Computed values

crystal & space group & case & method & remark & result \\
\hline
SnMo$_6$Se$_8$ Chevrel phase & - & neutral missing molybdenum atom ($\mathrm{v_{Mo}}$), supercell of 30 atoms & PBEsol & - & density of states within about 0.4 eV of the Fermi level 0.476 states/eV per atom \\
monoclinic Zn$_2$CdS$_3$ & Cm, No. 8 & - & B3PW91 & - & calculated band gap 3.02 eV \\
cubic Ni$_4$PtZr & F$\bar{4}$3m, No. 216 & neutral nickel antisite on the platinum site ($\mathrm{Ni_{Pt}}$), supercell of 24 atoms & r2SCAN & - & mean outward shift of the defect site's first shell of neighbours -0.020 Å; largest shift of a host atom 0.022 Å \\
Ti3Pd & Pm-3n & V substituting for Ti, 1 in 24 & r2SCAN & - & substitution energy 0.18 eV \\
orthorhombic Ga$_8$Co$_2$Mn & Cmmm, No. 65 & - & r2SCAN & - & density of states within about 0.4 eV of the Fermi level 0.435 states/eV per atom; spin polarisation near the Fermi level -11.77 %; largest spin moment on one atom 2.432 μB \\
monoclinic ordered Ge$_{0.8}$Si$_{0.2}$ & C2/m, No. 12 & - & LAK & doubtful: it includes the strain energy of another functional's geometry & formation energy 0.03 eV per atom \\
orthorhombic ordered SnS$_{1.5}$Te$_{0.5}$ & Pmc2$_1$, No. 26 & 2D sheet, 1-layer slab & TM & doubtful: it includes the strain energy of another functional's geometry & formation energy -0.40 eV per atom \\
trigonal InAgP$_2$Se$_6$ & P$\bar{3}$1c, No. 163 & 2D sheet, number of layers: 2 & r2SCAN+D3(BJ) & - & electron affinity 4.45 eV \\
MgNi4As2 & P42/mnm & neutral Mg-on-Ni antisite, 28-atom cell & r2SCAN & - & mean outward shift of the defect site's first shell of neighbours 0.076 Å; largest shift of a host atom 0.144 Å \\
triclinic ordered Si$_2$Se$_{0.5}$S$_{0.5}$ & P$\bar{1}$, No. 2 & - & BEEF-vdW & doubtful: the gap is so narrow that the bands may be inverted & mean electron effective mass 0.33 electron masses \\
trigonal CoRu$_2$ & P$\bar{3}$m1, No. 164 & iron dopant on a ruthenium site ($\mathrm{Fe_{Ru}}$), 1 of 18 replaced & r2SCAN & - & substitution energy -0.14 eV \\
orthorhombic HgCuSI (010) & Pna2$_1$, No. 33 & d$_{slab}$ = 12.5 Å & HISS & - & calculated band gap 2.50 eV \\
PuB12 & Fm-3m & (001) surface, 7.4 Å film & PBEsol+SOC & - & density of states within about 0.2 eV of the Fermi level 0.518 states/eV per atom; largest spin moment on one atom 3.967 μB; largest orbital moment on one atom, in size 1.412 μB \\
chalcopyrite cadmium germanium diarsenide & - & sodium dopant on a germanium site ($\mathrm{Na_{Ge}}$), 1 of 8 replaced & PBEsol & - & substitution energy 1.99 eV \\
monoclinic PdMnO$_4$ & C2/m, No. 12 & neutral palladium antisite on the manganese site ($\mathrm{Pd_{Mn}}$), supercell of 36 atoms & HSE06 & not the ground state & calculated widest gap near the Fermi level 2.684 eV; calculated gap between filled and empty levels 2.684 eV; net spin moment of the cell 15 μB; largest spin moment on one atom 2.830 μB \\
BaAg3Sb2 & C2/m & (110) surface, 13.2 Å film & HSE06 & - & density of states within about 0.2 eV of the Fermi level 0.120 states/eV per atom \\